GeSiTe$_3$ (space group P$\bar{3}$1m)
functional: r²SCAN
shear modulus μ: 10 GPa
elastic modulus: 27 GPa